La3Mg4Ge4 [#71] was studied in r2SCAN, where its μ_0M_s equals 0.031 T and its spin polarisation P(E_F) equals 29 %. Within r2SCAN, Ti6GaC3 [#11] is found to have a μ_0M_s of 0.039 T and a spin polarisation P(E_F) of 8 %. Within r2SCAN, Fe3CoPt4 [#51] is found to have a μ_0M_s of 1.39 T and a spin polarisation P(E_F) of -54 %. MgMnF6 [R-3] was studied in r2SCAN+U, where its μ_0M_s equals 0.37 T. Within r2SCAN+rVV10, Rb2PuCl5 [Pnma] is found to have a μ_0M_s of 0.25 T. NaBi2US6 [R3] was studied in r2SCAN+rVV10, where its μ_0M_s equals 0.045 T. Within r2SCAN, CoPt5 [#12] is found to have a μ_0M_s of 0.49 T and a spin polarisation P(E_F) of -28 %. Within r2SCAN, Y3Co2Ni7 [#166] is found to have a μ_0M_s of 0.31 T and a spin polarisation P(E_F) of -51 %. SrFe3Si2 [#194] was studied in r2SCAN, where its μ_0M_s equals 0.71 T and its spin polarisation P(E_F) equals -23 %. FeW3(PO4)6 [#1] was studied in r2SCAN+U, where its μ_0M_s equals 0.050 T. Within r2SCAN+U, KAg2PuCl6 [#148] is found to have a μ_0M_s of 0.20 T. Mn2Co3Si [#65] was studied in r2SCAN, where its μ_0M_s equals 1.59 T and its spin polarisation P(E_F) equals 71 %.